Calculations on As4O2Se3S (P1) with r2SCAN+D3(BJ) (remark: doubtful: the cell and its end members may not have kept one structure) yield a mixing enthalpy with respect to P1 As₂OS₂ and P1 As₂OSe₂ of 18.68 meV atom⁻¹.